amorphous InGaZnO4 with 6.9 OH per nm², reaction O-H* + Hf(OtBu)4 → O-Hf(OtBu)3* + tBuOH (Hf(OtBu)4 = tetrakis(tert-butoxo)hafnium), 2.33 nm² cell, gas at 10 Pa by transition-state theory on optB88-vdW//r²SCAN+rVV10 (remark: r2SCAN+rVV10 missed its lab check on sticking probabilities; includes a rearrangement of the surface; one patch of a glass that a learned potential made; the adsorbed molecule has a nearly broken bond; the slab has a lower form) → Arrhenius activation energy of the reaction from the adsorbed state at 250 °C 0.10 eV, log10 k$_{fwd}$ (k$_{fwd}$ in s⁻¹, adsorbed reactant) at 250 °C 10.8